When the (Va(Hf) + C(i)) complex in hafnium monosilicide in Pnma, #62 is calculated with LAK + defect scattering theory (remark: not checked against measurements; only the initial slope, as a whole at.% may add far less; spin-orbit coupling would change it; another form may be the real one), the residual resistivity in the dilute limit (averaged over directions) is 140 μΩ cm per at.%.
We ran r2SCAN + defect scattering theory on an added W atom in pentatungsten trisilicide in I4/mcm, #140 (having taken the site of one Si, which it pushed off) (remark: not checked against measurements; less reliable, as a host atom has left its site; spin-orbit coupling would change it) and found that its residual resistivity in the dilute limit (averaged over directions) is 125 μΩ cm per at.%, its residual resistivity in the dilute limit (along a) is 120 μΩ cm per at.% and its residual resistivity in the dilute limit (along c) is 135 μΩ cm per at.%.
We ran LAK + defect scattering theory on interstitial C next to a vacancy of Sc in Al2Sc in Fd-3m (in a hole beside the vacant site) (remark: not checked against measurements) and found that its residual resistivity in the dilute limit is 38.8 μΩ cm per at.%.
When S on Si's site near Si on Ti's site in TiSi2 in Fddd (with a the shortest axis and c the longest) is calculated with LAK + defect scattering theory (remark: not checked against measurements), the residual resistivity in the dilute limit (averaged over directions) is 30.3 μΩ cm per at.%.